Simulation summary

Crystal & Space group & Case & Theory & Remark & Result \\
\hline
amorphous InGaZnO4 of low density (4.75 g/cm³) & - & 10 O atoms (those within 4 Å of the defect) at an O vacancy (charge +2; the missing O was bonded to 2 In and 1 Ga; nearest metals Ga at 2.0 Å, In at 2.4 Å, Zn at 2.8 Å, Ga at 2.8 Å and In at 2.8 Å) & DFT-r2SCAN & not checked against measurements; a learned potential made the glass; includes a lasting rearrangement of the glass; without the cell's charged background, about 0.2 eV higher per unit of positive charge & mean initial-state O 1s binding-energy shift (relative to the same atoms without the defect) 0.36 eV \\
amorphous SiO$_2$ with 4.1 OH per 100 Å² of surface & - & reaction O-H* + HfCp(NMe2)3 → O-Hf(C5H5)(NMe2)2* + HNMe2 (HfCp(NMe2)3 = (cyclopentadienyl)tris(dimethylamido)hafnium) at a full inhibitor layer of pivalic acid (bound by tBuCOOH + OH* → C5H9O2* + H2O; 2.8 per nm²), less one molecule per cell,, 1.45 nm² surface unit cell, gas-phase pressure of 10 Pa & transition-state theory on ωB97M-V//r2SCAN+rVV10 & not checked against measurements; an unconfirmed saddle; one patch of a glass that a learned potential made; the slab has a lower form; with estimated vibrations & Arrhenius activation energy of the reaction from the adsorbed state (250 °C) 0.73 eV; log10 of the rate constant of the reaction from the adsorbed state in s⁻¹ (250 °C) 3.5; log10 of the reverse rate constant in s⁻¹ (250 °C) 11.1; log10 of the reaction probability per collision (250 °C) -5.7 \\
H-terminated Si(110) except at the reaction site & - & reaction Si3H8(g) → Si2H5* + SiH3* (dissociative adsorption) at two bonded surface atoms (bare Si and bare Si), surface cell area 1.25 nm² & r2SCAN+rVV10 & - & zero-point correction to the activation barrier (from the adsorbed state) -0.05 eV; zero-point correction to the transition-state energy (relative to the separated reactants) -0.02 eV; zero-point correction to the adsorption energy before reaction 0.03 eV; zero-point correction to the reaction energy (from the separated reactants to the product) 0.08 eV \\
free-standing (101) slab of polar orthorhombic (Pca21) HfO$_2$ with 8 cation layers & - & polarization axis c, +3% applied biaxial strain, adsorbate-free & r2SCAN+rVV10 & not checked against measurements & in-plane stress along the cell's 5.17 Å edge (of the equally strained bulk crystal, positive if tensile) 12.45 GPa; in-plane stress perpendicular to the cell's 5.17 Å edge (of the equally strained bulk crystal, positive if tensile) 8.34 GPa; in-plane shear stress magnitude along the cell's 5.17 Å edge (of the equally strained bulk crystal) 0.04 GPa \\
alpha-Si$_3$N$_4$ & P31c & Nb substituting for Si (Nb$_{Si}$), Wyckoff 6c, CN = 4 (N), d$_{avg}$ = 1.74 Å & DD-RSH-CAM & - & distance from the Nb atom to its nearest neighbour, N (charge -3) 1.99 Å; displacement of the Nb atom from the lattice site (charge -3) 0.37 Å; distance from the Nb atom to its nearest neighbour, N (charge -4) 2.04 Å; displacement of the Nb atom from the lattice site (charge -4) 0.44 Å \\
hydroxylated monoclinic ZrO$_2$(-111) with 4.5 bridging OH/nm² & - & reaction O-H* + TiCl4 → O-TiCl3* + HCl (first ligand exchange), surface cell area 1.33 nm² & RPBE//r2SCAN+rVV10 & not checked against measurements & adsorption energy before reaction (negative if bound) -0.74 eV; reaction energy (from the separated reactants to the separated products) -0.67 eV; reaction energy (from the separated reactants to the adsorbed products, before desorption) -0.74 eV; desorption energy of the gaseous product 0.07 eV \\
F-substituted α-Al$_2$O$_3$(0001) (initially bare, 10.2 O replaced per nm², 2 F per replaced O) & - & surface unit cell of 1.37 nm² & r2SCAN+rVV10 & a rebuilt layer, which a real surface needn't reach & mean Bader charge before the modification (surface Al bonded to 2 F of the added atoms) 2.60 e; mean Bader charge after the modification (surface Al bonded to 2 F of the added atoms) 2.61 e; mean length of the intact back bonds to O before the modification (surface Al bonded to 2 F of the added atoms) 1.916 Å; mean length of the intact back bonds to O after the modification (surface Al bonded to 2 F of the added atoms) 1.891 Å \\
bixbyite In$_2$O$_3$ & - & Cr substituting for In (Cr$_{In}$), q = +1, S = 1, 6-coordinate In site, mean In–O distance 2.19 Å, near-C2 symmetry & r2SCAN on HSE06 geometries & - & net spin on all the Cr atoms 2.03 electrons; net spin on all the In atoms 0.04 electrons; net spin on all the O atoms -0.07 electrons \\
CH2C(O)O adsorbed on Mo(110) & - & - & rev-vdW-DF2 & - & shortest bond from adsorbate C to surface Mo 2.42 Å; shortest bond from adsorbate O to surface Mo 2.17 Å; C-H bond length within the adsorbate 1.09 Å; C-C bond length within the adsorbate 1.39 Å; C-O bond length within the adsorbate 1.35 Å \\
clean Ru(0001) & - & reaction MoCl5 → MoCl5* (between the inhibitors) at a full inhibitor layer of acetylacetone (enol) (bound by Hacac → C5H7O2* + ½ H2; 2.5 per nm²), 1.57 nm² surface unit cell & r2SCAN+rVV10 & not checked against measurements; the inhibitors move aside, over an unknown barrier & reaction energy (from the separated reactants to the adsorbed products) -3.39 eV \\